We ran PBEsol (partly with r2SCAN force constants) + T-matrix and Boltzmann transport on oxygen at the carbon position in 4H-SiC (4H, hex. C site, net charge +2, 1E+20 defects/cc, excl. free-carrier scattering, orientation avg.) (remark: the same calculation in r2SCAN missed its lab check on dopants that give free carriers; the defect's scattering is probably a little low) and found that its lattice thermal conductivity at 200 K is 435 W/(m K), its lattice thermal conductivity at 400 K is 173 W/(m K) and its lattice thermal conductivity at 600 K is 113 W/(m K).